First-principles data

| Compound | Symmetry | Method | Result |
|---|---|---|---|
| sodium thallium osmium oxide Na$_3$Tl$_3$OsO$_8$ | C2/m, #12 | DFT-r2SCAN | m$_h$* along b 1.2 m0; hole effective mass m$_h$* at 3° from [001] 1.5 m0; hole effective mass at 3° from the a* axis 35 m0 |
| BEu$_3$O$_9$W | P6$_3$, #173 | DFT-r2SCAN | in-plane (ab) hole effective mass 20 m0; hole effective mass along c 9.6 m0 |
| FrNbO$_8$P$_2$ | C2/m, #12 | DFT-r2SCAN | m$_h$* along b 2.1 m0; hole effective mass at 8 degrees from the direction perpendicular to the ab plane 9.4 m0; hole eff. mass (8° from a) 17 m0 |
| C$_9$H$_{18}$N$_4$O$_6$ | P1, #1 | r2SCAN+rVV10 | m$_h$* at 14° from [110] 4.5 m0; m$_h$* at 2° from [1−10] 8.0 m0; hole effective mass at 2 degrees from the direction perpendicular to the ab plane 44 m0 |